Calculated properties

When the gas-phase dissociative electron attachment e⁻ + Ti(OMe)4(AsH3) → Ti(OMe)4⁻ + AsH3 is calculated with r2SCAN-D4//ωB97X-D3(BJ) (remark: not checked against measurements), the 0 K thermochemical threshold energy is 0.06 eV.
When the electron-induced dipolar dissociation of gaseous FeH(CO)3 into H⁻ and Fe(CO)3⁺ is calculated with CCSD(T)//ωB97X-D3(BJ) (remark: not checked against measurements; a large triples correction), the 0 K thermochemical threshold energy is 9.15 eV.
When the gas-phase ion-pair formation e⁻ + MoCl(NCMe)2 → Mo(NCMe)2⁺ (rearranged) + Cl⁻ + e⁻ (NCMe: acetonitrile) is calculated with CCSD(T)//ωB97X-D3(BJ) (remark: not checked against measurements; some of this molecule's thresholds have a large triples correction), the 0 K thermochemical threshold energy is 6.45 eV.
When the gas-phase dissociative ionization e⁻ + YCp2Br → YCp2 + Br⁺ + 2 e⁻ is calculated with ωB97M-V//ωB97X-D3(BJ) (remark: not checked against measurements), the 0 K thermochemical threshold energy is 16.63 eV.
When F⁻ loss from gaseous NbF5(py) upon electron attachment to leave NbF4(py) (py: pyridine) is calculated with ωB97M-V//ωB97X-D3(BJ) (remark: not checked against measurements), the 0 K thermochemical threshold energy is 2.01 eV.
We ran PBE0-D3(BJ)//ωB97X-D3(BJ) on the gas-phase dissociative ionization e⁻ + ScEt2(OH) → ScEt(OH) + C2H5⁺ + 2 e⁻ (remark: not checked against measurements) and found that its 0 K thermochemical threshold energy is 10.86 eV.
When the gas-phase dissociative ionization e⁻ + GaMe(NHtBu) → GaMe⁺ + NHtBu + 2 e⁻ is calculated with CCSD(T)//ωB97X-D3(BJ) (remark: not checked against measurements), the 0 K thermochemical threshold energy is 9.80 eV.
We ran PBE0-D3(BJ)//ωB97X-D3(BJ) on the gas-phase dissociative ionization e⁻ + ZnH(SMe) → ZnH + SMe⁺ (rearranged) + 2 e⁻ (remark: not checked against measurements) and found that its 0 K thermochemical threshold energy is 11.27 eV.
When the gas-phase dissociative electron attachment e⁻ + Al(OEt)3 → Al(OEt)2 + OEt⁻ is calculated with CCSD(T)//ωB97X-D3(BJ) (remark: not checked against measurements), the 0 K thermochemical threshold energy is 3.32 eV.
We ran CCSD(T)//ωB97X-D3(BJ) on allyl anion formation by dissociative electron capture on gas-phase Rh(allyl)(CO)2, with neutral Rh(CO)2 (remark: not checked against measurements) and found that its 0 K thermochemical threshold energy is 3.01 eV.
When the gas-phase dissociative ionization e⁻ + GaBr3(SMe2) → GaBr2(SMe2) + Br⁺ + 2 e⁻ is calculated with CCSD(T)//ωB97X-D3(BJ) (remark: not checked against measurements), the 0 K thermochemical threshold energy is 15.46 eV.
When the gas-phase dissociative ionization e⁻ + Mg(OH)(acac) → Mg(acac) + OH⁺ + 2 e⁻ (acac: acetylacetonato) is calculated with PBE0-D3(BJ)//ωB97X-D3(BJ) (remark: not checked against measurements), the 0 K thermochemical threshold energy is 17.61 eV.
When dissociative electron ionisation of an isolated WCl4Br molecule into WCl3Br⁺, atomic chlorine and 2 outgoing electrons is calculated with CCSD(T)//ωB97X-D3(BJ) (remark: not checked against measurements; some of this molecule's thresholds have a large triples correction), the 0 K thermochemical threshold energy is 10.76 eV.
We ran B2GP-PLYP-D3(BJ)//ωB97X-D3(BJ) on the gas-phase ion-pair formation e⁻ + CrCpF → CrCp⁺ + F⁻ + e⁻ (remark: not checked against measurements) and found that its 0 K thermochemical threshold energy is 8.56 eV.
When the gas-phase dissociative ionization e⁻ + SeMe(NEt2) → Se(NEt2)⁺ + CH3 + 2 e⁻ is calculated with ωB97M-V//ωB97X-D3(BJ) (remark: not checked against measurements), the 0 K thermochemical threshold energy is 9.72 eV.
When the gas-phase dissociative electron attachment e⁻ + Co(CO)2(NO)(PMe3) → Co(CO)(NO)(PMe3)⁻ + CO is calculated with PBE0-D3(BJ)//ωB97X-D3(BJ) (remark: not checked against measurements), the 0 K thermochemical threshold energy is 0.74 eV.
We ran PBE0-D3(BJ)//ωB97X-D3(BJ) on the gas-phase dissociative electron attachment e⁻ + Sc(allyl)3 → Sc(allyl)2⁻ + allyl (remark: not checked against measurements; a ground state's spin is unsure) and found that its 0 K thermochemical threshold energy is 2.44 eV.
We ran CCSD(T)//ωB97X-D3(BJ) on the gas-phase dissociative electron attachment e⁻ + NbF5(AsH3) → NbF4(AsH3)⁻ (as loosely held pieces) + F (remark: not checked against measurements; a ground state's spin is unsure) and found that its 0 K thermochemical threshold energy is 3.82 eV.
We ran B2GP-PLYP-D3(BJ)//ωB97X-D3(BJ) on the gas-phase dissociative ionization e⁻ + LaH(iPr)2 → LaH(iPr) + iPr⁺ + 2 e⁻ (remark: not checked against measurements) and found that its 0 K thermochemical threshold energy is 9.85 eV.
We ran PBE0-D3(BJ)//ωB97X-D3(BJ) on the gas-phase ion-pair formation e⁻ + CrCp(CO)2(NO) → Cr(CO)2(NO)⁺ + Cp⁻ + e⁻ (remark: not checked against measurements; the double hybrid and the other functionals disagree; a ground state's spin is unsure) and found that its 0 K thermochemical threshold energy is 9.62 eV.
When the THF-loss channel leading to Fe(CO)3⁻ in gas-phase DEA to Fe(CO)3·THF (thf: tetrahydrofuran) is calculated with PBE0-D3(BJ)//ωB97X-D3(BJ) (remark: not checked against measurements; a ground state's spin is unsure), the 0 K thermochemical threshold energy is -0.57 eV.
We ran r2SCAN-D4//ωB97X-D3(BJ) on the gas-phase dissociative ionization e⁻ + TiH(iPr)3 → Ti(iPr)3 + H⁺ + 2 e⁻ (remark: not checked against measurements) and found that its 0 K thermochemical threshold energy is 16.49 eV.
We ran r2SCAN-D4//ωB97X-D3(BJ) on the gas-phase dissociative ionization e⁻ + ZrH(iPr)3 → Zr(iPr)3 + H⁺ + 2 e⁻ (remark: not checked against measurements) and found that its 0 K thermochemical threshold energy is 16.78 eV.
When the gas-phase dissociative electron attachment e⁻ + As(NH2)(NHtBu)2 → As(NH2)(NHtBu) + NHtBu⁻ is calculated with B2GP-PLYP-D3(BJ)//ωB97X-D3(BJ) (remark: not checked against measurements), the 0 K thermochemical threshold energy is 2.03 eV.
When the gas-phase dissociative electron attachment e⁻ + MoO2(NEtMe) → MoO(NEtMe)⁻ + O is calculated with CCSD(T)//ωB97X-D3(BJ) (remark: not checked against measurements; some of this molecule's thresholds have a large triples correction), the 0 K thermochemical threshold energy is 5.92 eV.
We ran ωB97M-V//ωB97X-D3(BJ) on the gas-phase dissociative ionization e⁻ + Zr(NHMe)(NMe2)3 → Zr(NHMe)(NMe2)2⁺ + NMe2 + 2 e⁻ (remark: not checked against measurements) and found that its 0 K thermochemical threshold energy is 8.99 eV.
We ran r2SCAN-D4//ωB97X-D3(BJ) on the gas-phase dissociative ionization e⁻ + TeH(NiPr2) → TeH + NiPr2⁺ (rearranged) + 2 e⁻ (remark: not checked against measurements) and found that its 0 K thermochemical threshold energy is 6.11 eV.
We ran PBE0-D3(BJ)//ωB97X-D3(BJ) on the gas-phase dissociative electron attachment e⁻ + BCl2(hmds) → BCl(hmds)⁻ (rearranged) + Cl (hmds: bis(trimethylsilyl)amido) (remark: not checked against measurements) and found that its 0 K thermochemical threshold energy is 2.77 eV.
We ran PBE0-D3(BJ)//ωB97X-D3(BJ) on the PF3⁻ + Cr(CO)5 fragmentation channel in DEA to gaseous Cr(CO)5(PF3) (remark: not checked against measurements) and found that its 0 K thermochemical threshold energy is 2.01 eV.
When the gas-phase dissociative electron attachment e⁻ + B(CH2tBu)Cl2 → BCl2⁻ + CH2tBu is calculated with CCSD(T)//ωB97X-D3(BJ) (remark: not checked against measurements), the 0 K thermochemical threshold energy is 2.97 eV.
We ran ωB97M-V//ωB97X-D3(BJ) on the gas-phase dissociative ionization e⁻ + W(NMe2) → W + NMe2⁺ (rearranged) + 2 e⁻ (remark: not checked against measurements; includes a large, rough spin-orbit shift; a ground state's spin is unsure) and found that its 0 K thermochemical threshold energy is 9.35 eV.
We ran PBE0-D3(BJ)//ωB97X-D3(BJ) on the gas-phase ion-pair formation e⁻ + Zr(NCO)(NMe2)3 → Zr(NMe2)3⁺ + NCO⁻ + e⁻ (remark: not checked against measurements) and found that its 0 K thermochemical threshold energy is 7.11 eV.